First-principles data

ordered PbCd$_{3}$Se$_{2}$Te$_{1.5}$S$_{0.5}$ (space group No. 42) | WC (remark: doubtful: it includes the strain energy of another functional's geometry) | energy of mixing from PbCd3Se2Te2 and PbCd3Se2S2 in the Pmm2 structure: -2.250 meV/atom
Pb2Cd6Se4TeS3 (space group Fmm2) | WC (remark: doubtful: it includes the strain energy of another functional's geometry) | energy of mixing from PbCd3Se2Te2 and PbCd3Se2S2 in the Pmm2 structure: 1.736 meV/atom